First-principles data

Calculations on monoclinic Rb4RuO4 [C2/m, no. 12] with MACE-MPA-0 (machine-learned potential) yield a compression modulus of 26 GPa.

Calculations on rhombohedral Bi3AsSe6 [R3m, no. 160] with MACE-MPA-0+D3(BJ) (machine-learned potential) yield a compression modulus of 41 GPa.

With PBEsol, we obtain for rhombohedral ordered NiZr0.5Ti0.5O3 [R3, no. 146] a compression modulus of 184 GPa.

With HSE06, we obtain for orthorhombic Hf3MoIr2 [Cmmm, no. 65] a compression modulus of 210 GPa.